Calculated properties

With r2SCAN+rVV10, we obtain for the MoMnIrSi (110) surface (F-43m) (8.4 Å film) (remark: doubtful) an electron work function of 4.67 eV.
Calculations on neutral vanadium on the Ru site (14-fold site) in V2MoRu3 (P4/mmm) (24-atom cell, from the pure elements) with DFT-LDA (remark: doubtful: it includes the strain energy of another functional's geometry) yield a ΔE_f of -0.65 eV.
Calculations on a neutral missing La atom (v(La)) (next to 3 Au, 1 La and 12 Ni) in La3Ni8Au (Cm) (36-atom cell) with optB88-vdW (remark: doubtful: a label or description may not fit the structure that was computed) yield an electronic DOS in a window of about ±0.4 eV centered on the Fermi energy of 0.903 states/eV per atom.
Calculations on a neutral Fe vacancy (site 6 of 6) in MnFe14Ga (Cmmm) (32-atom cell, from the pure elements) with mBEEF (remark: doubtful: it includes the strain energy of another functional's geometry) yield a ΔE_f of 1.74 eV.
Calculations on a neutral missing Pd atom (v(Pd)) (4-fold site) in MgLa2Pd3As4 (P-4m2) (40-atom cell) with r2SCAN meta-GGA yield an average outward breathing displacement of the defect's nearest neighbours of -0.014 angstrom and a maximum atomic displacement in the host lattice of 0.020 angstrom.
With r2SCAN+D3(BJ), we obtain for a two-dimensional crystal of At (Cmce) (3 layers) a CBM depth below vacuum of 5.00 eV.
Calculations on Cd2Ga8Sb8TeS (Pm) with DFT (PBEsol) yield a formation energy of -0.18 eV per atom.
With HSE06 hybrid DFT, we obtain for Pd3Se (Cmcm) an electronic DOS in a window of about ±0.2 eV centered on the Fermi energy of 0.218 states/eV per atom.
Calculations on an In atom occupying a Sn lattice site (In(Sn)) in Pd5SnP (P4/mmm) (1 in 4) with r2SCAN+SOC yield an electronic DOS in a window of about ±0.4 eV centered on the Fermi energy of 0.345 states/eV per atom.
Calculations on Nb5MoSn2 (P-4m2) with r2SCAN meta-GGA yield an electronic DOS in a window of about ±0.4 eV centered on the Fermi energy of 0.953 states/eV per atom.
With HSE06 hybrid DFT, we obtain for a neutral As-on-Ca antisite in CaScAsO (Pmma) (32-atom cell) a calculated gap between the highest occupied and lowest unoccupied levels of 0.000 eV.
With r2SCAN meta-GGA, we obtain for a vanadium atom occupying a Si lattice site (site 2 of 2) in coesite (SiO2) (1 in 8) (remark: doubtful) a calculated largest energy gap near the Fermi level of 2.798 eV. Measurements on undoped SiO2 (phase not stated) find a band gap of 9.0 eV (300 K).
With DFT (PBEsol), we obtain for As substituting for Te (site 1 of 7) in W4STe7 (P3m1) (1 in 28) (remark: doubtful) a net μ_spin per cell of 0.329 μB and a max. atomic spin moment m_s of 0.072 μB.
Calculations on the Ba2Sc2Sb2P (100) surface (I4/mmm) (4.9 Å film) with r2SCAN+SOC yield an electronic DOS in a window of about ±0.2 eV centered on the Fermi energy of 1.048 states/eV per atom.
With r2SCAN+rVV10, we obtain for a Ge atom occupying a Sb lattice site (Ge(Sb)) in SrMn2Sb2 (P-3m1) (1 in 12) (remark: doubtful) a net μ_spin per cell of 0.111 μB and a max. atomic spin moment m_s of 4.344 μB.
With DFT (PBEsol), we obtain for a Ta atom occupying a Zn lattice site (Ta(Zn)) in ordered chalcopyrite ZnSnP2 (1 in 8) (remark: doubtful: the moment doesn't fit the electron count, so bands are partly filled on this k-mesh) a net μ_spin per cell of 1.223 μB and a max. atomic spin moment m_s of 0.438 μB.
With r2SCAN meta-GGA, we obtain for the (100) surface of TlAlPo2 (I4/mcm) (8.6 Å film) an E_surf of 0.17 J/m^2.
With HSE06 hybrid DFT, we obtain for Ga substituting for Al in AlN (P42/mnm) (1 in 32) a calculated largest energy gap near the Fermi level of 5.143 eV and a calculated gap between the highest occupied and lowest unoccupied levels of 5.143 eV. Measurements on undoped AlN (wurtzite, P63mc) find a band gap of 6.2 eV (300 K, direct).
With DFT (PBEsol), we obtain for Mg4Hg4SeSTe6 (Cm) a mixing energy relative to Mg2Hg2STe3 and Mg2Hg2SeTe3 in the P3m1 structure of -0.214 meV per atom.
Calculations on Au3TaSe4 (P-43m) with r2SCAN meta-GGA yield a ν_VRH of 0.286, a v_L (polycrystal) of 2.610 km s⁻¹, a speed of sound (shear waves, polycrystal) of 1.429 km s⁻¹ and a Debye temperature Θ_D from the average sound velocity of 156.0 K.
Calculations on an Au atom occupying a Zn lattice site (Au(Zn)) in ZnN6 (C2) (25% Au) with HSE06 hybrid DFT yield a calculated largest energy gap near the Fermi level of 2.342 eV, a calculated gap between the highest occupied and lowest unoccupied levels of 1.304 eV, a net μ_spin per cell of 1 μB and a max. atomic spin moment m_s of 0.431 μB.
With rev-vdW-DF2, we obtain for a Ti atom occupying a Ta lattice site (Ti(Ta)) in Ta2Co (I4/mcm) (1 in 16) an electronic DOS in a window of about ±0.4 eV centered on the Fermi energy of 0.942 states/eV per atom.
With r2SCAN meta-GGA, we obtain for a neutral missing Ni atom (v(Ni)) in ZrCo3Ni3Ge6 (P31m) (39-atom cell) an electronic DOS in a window of about ±0.4 eV centered on the Fermi energy of 0.570 states/eV per atom.
With DFT (PBEsol), we obtain for the HoAu2 (001) surface (I4/mmm) (9.0 Å film) (remark: doubtful) an electronic DOS in a window of about ±0.2 eV centered on the Fermi energy of 2.523 states/eV per atom.